DFT results

When Ti on C's site in 3C-SiC [F-43m] (charge +1, 1 unpaired electron, Ti relaxed off the site, like an interstitial beside a vacancy, no free-carrier scattering) is calculated with r2SCAN + T-matrix and Boltzmann transport (remark: this method missed its lab check on dopants that give free carriers; the defect's scattering is probably a little low; leaves out scattering by the defect's spin or reorientation; may not be converged in the phonon mesh; rough, as it's largely extrapolated to long waves), the lattice part of the thermal conductivity at 300 K with 1 × 10²¹ defects per cm³ is 78.3 W/mK.
We ran HSE06 (partly with r2SCAN force constants) + T-matrix and Boltzmann transport on the point defect Co_Zn in GaInZnO4 [R3m, No. 160] (ordered host, defect charge +1, spin moment 4 μB per defect, carrier scattering of phonons omitted, defect density 1E20/cm³, direction-averaged) (remark: the same calculation in r2SCAN missed its lab check on dopants that give free carriers; leaves out scattering by the defect's spin or reorientation; the change in the bonds probably reaches beyond the atoms calculated; the real, disordered material conducts heat much less well) and found that its phonon thermal conductivity at 300 K with the defect's mass mismatch but unchanged force constants is 24.6 W/mK.
We ran PBEsol (partly with r2SCAN force constants) + T-matrix and Boltzmann transport on the point defect Ta_i in wurtzite GaN (charge state +3, free-carrier scattering neglected, directionally averaged) (remark: the same calculation in r2SCAN missed its lab check on dopants that give free carriers; the defect's scattering is probably a little low; rough, as it's largely extrapolated to long waves; rough, as a distortion around the defect is nearly unstable) and found that its lattice part of the thermal conductivity at 300 K with 1 × 10²¹ defects per cm³ is 9.30 W/mK.